We ran DD-RSH-CAM on O vacancy in HfTiO4 [P-1] (site 2i at 0.29 0.04 0.38) (remark: further charges may be stable) and found that its emission peak if radiative (hole capture at charge +1) is 2.90 eV. We ran r²SCAN with HSE06 band edges on F on O's site in BaGa2Ge2O8 [P21/c] (site 4e at 0.43 0.19 0.57) and found that its emission peak if radiative (hole capture at charge -1) is 1.52 eV. When a native tellurium interstitial in rhombohedral Y6TeO12 [R-3] is calculated with r²SCAN with HSE06 band edges (remark: further charges may be stable), the emission peak if radiative (hole capture at charge +3) is 0.83 eV. We ran r²SCAN+rVV10 with HSE06 band edges on chlorine on the oxygen site in orthorhombic C6H7BrO3 [P212121] (crystallographic site 4a located at 0.18, 0.53, 0.74) and found that its emission peak if radiative (electron capture at charge 0) is 0.92 eV and its emission width at 300 K (electron capture at charge 0) is 0.91 eV.